Within r²SCAN ΔSCF on r²SCAN+rVV10 geometries, a surface Al atom (bonded to 5 O, and to O of the adsorbate; 1.9 Å below the adsorbate-free surface's top heavy atom) beside intact adsorbed acetylacetone (enol) on amorphous Al2O3 surface at a coverage of 7.2 OH per nm² (surface concentration Γ = 0.90 nm⁻²) (remark: one small patch, and a learned potential made the glass; the surface is metastable, as it has a lower form) is found to have an Al 2p3/2 binding energy shift relative to the substrate peak of 0.76 eV, an Al 2p3/2 core-level shift excluding final-state screening, relative to the same line of the substrate of 0.64 eV and an Al 2p3/2 final-state shift vs. the substrate line of 0.12 eV. A Si atom (bonded to 4 N at 1.74 to 1.81 Å; 5.2 Å into the amorphous Si3N4 from the interface) in a stack of Si3N4 on GaN(1-100) was studied in HSE06 ΔSCF (remark: atoms' shifts narrowly missed their lab check; one small model of the interface; the frozen core made Si's shifts 12% too large in test molecules), where its Si 2p core-level shift with respect to the mean binding energy in the a-Si3N4 interior equals 0.40 eV. Within HSE06 on r²SCAN geometries, a Zn atom (bonded to 4 O; 2.89 Å from the defect) at interstitial H (charge -1; as a hydroxyl; nearest metals Ga at 2.5 Å, Zn at 2.5 Å, Ga at 2.9 Å, Zn at 2.9 Å and Zn at 3.2 Å) in amorphous InGaZnO4 of low density (4.75 g/cm³) (remark: such values missed their lab check; a learned potential made the glass; metals trap two of the electrons, and in HSE06 such forms are almost never as stable as charge +1; includes a lasting rearrangement of the glass) is found to have a C_Q (e²qQ/h) of ⁶⁷Zn of 21.2 MHz. ZrO2 in the polar orthorhombic Pca2_1 structure with Ga replacing 6.25% and Sc replacing 6.25% of the cations, charge-balanced by vacancies on 3.12% of the O sites (zero pressure, one Zr28Ga2Sc2O62 SQS) was studied in DFT (LDA) (remark: the polar phase is strongly distorted; linear only in small fields), where its mean static relative permittivity at constant strain equals 42.6, its clamped static relative permittivity along a (long axis) equals 21.2, its static dielectric constant along b at fixed strain equals 31.2 and its static dielectric constant along the polar c axis at fixed strain equals 75.4.